formula	space group	functional	volume [Å³ per atom]
AgGaSnSe₄	I4̄	r2SCAN+rVV10	27